DFT results

Fe3Se4 in Fd-3m by SevenNet-0 (machine-learned potential) (remark: not the ground state) -> polycrystalline P-wave velocity 3.548 km/s, polycrystalline transverse sound velocity 2.025 km/s, Debye temperature from elastic constants 254.1 K
InTi<sub>4</sub>NiSe<sub>8</sub> in #216 by PET-OMat-S (machine-learned potential) -> polycrystalline P-wave velocity 4.433 km/s, polycrystalline transverse sound velocity 2.094 km/s, Debye temperature from elastic constants 250.4 K
Nb in #223 by MACE-MPA-0 (machine-learned potential) -> polycrystalline P-wave velocity 4.887 km/s, polycrystalline transverse sound velocity 1.735 km/s, Debye temperature from elastic constants 220.9 K [measured: Nb (Im-3m): longitudinal speed of sound = 5.068 km/s (293 K), transverse speed of sound = 2092 m/s (293 K), Debye temperature = 277 K (low-temperature limit)]
Sr<sub>2</sub>CaCoS<sub>6</sub> in #14 by PBEsol -> polycrystalline P-wave velocity 4.645 km/s, polycrystalline transverse sound velocity 2.337 km/s, Debye temperature from elastic constants 282.7 K
CoCu<sub>7</sub> in #225 by r2SCAN (remark: not the ground state; doubtful) -> polycrystalline P-wave velocity 5.196 km/s, polycrystalline transverse sound velocity 2.618 km/s, Debye temperature from elastic constants 386.3 K
Sr<sub>2</sub>ScCuO<sub>6</sub> in #225 by MACE-MPA-0 (machine-learned potential) -> polycrystalline P-wave velocity 6.430 km/s, polycrystalline transverse sound velocity 3.521 km/s, Debye temperature from elastic constants 504.9 K
LaMn<sub>3</sub>O<sub>4</sub> in #223 by SevenNet-0 (machine-learned potential) -> polycrystalline P-wave velocity 4.907 km/s, polycrystalline transverse sound velocity 2.635 km/s, Debye temperature from elastic constants 366.2 K
VNbFe4 in F-43m by SevenNet-0 (machine-learned potential) -> polycrystalline P-wave velocity 5.224 km/s, polycrystalline transverse sound velocity 2.665 km/s, Debye temperature from elastic constants 386.3 K
VSnS3Se in Ima2 by PBEsol -> polycrystalline P-wave velocity 3.884 km/s, polycrystalline transverse sound velocity 2.229 km/s, Debye temperature from elastic constants 264.2 K
Nb7Ni in Im-3m by PET-OMat-S (machine-learned potential) -> polycrystalline P-wave velocity 5.101 km/s, polycrystalline transverse sound velocity 1.980 km/s, Debye temperature from elastic constants 257.9 K
Sc<sub>2</sub>TiGe in #63 by r2SCAN -> polycrystalline P-wave velocity 5.728 km/s, polycrystalline transverse sound velocity 3.244 km/s, Debye temperature from elastic constants 399.7 K
rock-salt InP, 1 GPa by GFN1-xTB (tight binding) -> polycrystalline P-wave velocity 5.345 km/s, polycrystalline transverse sound velocity 2.915 km/s, Debye temperature from elastic constants 357.4 K [measured: InP (F-43m) at ambient pressure: longitudinal speed of sound = 5.13 km/s, Debye temperature = 321 K; InP (zincblende, F-43m) at ambient pressure: transverse speed of sound = 3.103 km/s (300 K, one of two shear modes)]
CoPt<sub>7</sub> in #225 by MEAM (force field) -> polycrystalline P-wave velocity 4.244 km/s, polycrystalline transverse sound velocity 1.865 km/s, Debye temperature from elastic constants 255.8 K
spinel MgV<sub>2</sub>O<sub>4</sub> in #227 by PET-OMat-S (machine-learned potential) (remark: not the ground state) -> polycrystalline P-wave velocity 7.633 km/s, polycrystalline transverse sound velocity 3.680 km/s, Debye temperature from elastic constants 549.3 K
CsCl-type PuSe by SevenNet-0 (machine-learned potential) -> polycrystalline P-wave velocity 3.442 km/s, polycrystalline transverse sound velocity 1.623 km/s, Debye temperature from elastic constants 190.4 K
B2 PuTe by HSE06 (remark: doubtful) -> polycrystalline P-wave velocity 2.193 km/s, polycrystalline transverse sound velocity 1.012 km/s, Debye temperature from elastic constants 110.8 K
pseudocubic Si<sub>3</sub>P<sub>4</sub> in #215 by PET-OMat-S (machine-learned potential) -> polycrystalline P-wave velocity 7.475 km/s, polycrystalline transverse sound velocity 4.650 km/s, Debye temperature from elastic constants 573.8 K
RbCrS2O8 in P-3 by PBEsol -> polycrystalline P-wave velocity 4.375 km/s, polycrystalline transverse sound velocity 2.770 km/s, Debye temperature from elastic constants 377.8 K
Mn<sub>3</sub>Si in #223 by MACE-MPA-0 (machine-learned potential) -> polycrystalline P-wave velocity 6.429 km/s, polycrystalline transverse sound velocity 3.811 km/s, Debye temperature from elastic constants 563.0 K
Nb6MnMg in Pm-3 by PBEsol -> polycrystalline P-wave velocity 5.670 km/s, polycrystalline transverse sound velocity 2.752 km/s, Debye temperature from elastic constants 359.9 K
Mg<sub>2</sub>GdCu in #139 by HSE06 -> polycrystalline P-wave velocity 3.540 km/s, polycrystalline transverse sound velocity 1.697 km/s, Debye temperature from elastic constants 205.0 K
Y<sub>3</sub>InN in #221 by r2SCAN -> polycrystalline P-wave velocity 5.606 km/s, polycrystalline transverse sound velocity 3.441 km/s, Debye temperature from elastic constants 402.0 K
TiMnCoSn in #216 by PET-OMat-S (machine-learned potential) -> polycrystalline P-wave velocity 5.920 km/s, polycrystalline transverse sound velocity 3.431 km/s, Debye temperature from elastic constants 470.4 K
ZnTiH<sub>6</sub> in #225 by r2SCAN (remark: doubtful: the cell is unstable against strain in DFT) -> polycrystalline P-wave velocity 6.290 km/s, polycrystalline transverse sound velocity 3.287 km/s, Debye temperature from elastic constants 489.6 K